DFT results

Task: estimate the ωB97M-V//r2SCAN+rVV10 result for the reaction O-VO(OiPr)2* + H → O-VO(OiPr)(OCMe2)* + H2 (hydrogen abstraction by a radical; following O-H* + VO(OiPr)3 → O-VO(OiPr)2* + iPrOH; the grafted V is bonded to one O of the surface) on OH-terminated α-cristobalite SiO2(101), 4.9 single SiOH/nm² (1.63 nm² surface cell) (remark: not checked against measurements).
Answer: activation barrier (from the adsorbed state) 0.12 eV, transition-state energy (relative to the separated reactants) 0.27 eV, reverse barrier (from the adsorbed products) 2.14 eV and overall barrier (largest rise from any state to a later one, desorption included) 0.27 eV